Computed values

We ran DFT (r2SCAN) on ZnGeAs₂ (space group R3m) and found that its mean Bader charge (Zn) is 0.55 e, its mean Bader charge (Ge) is 0.48 e and its mean Bader charge (As) is -0.51 e.
When Cu₂Au₈Zn₃ (space group Cmmm) is calculated with DFT (r2SCAN), the mean Bader charge (Cu) is 0.34 e, the mean Bader charge (Au) is -0.34 e and the mean Bader charge (Zn) is 0.67 e.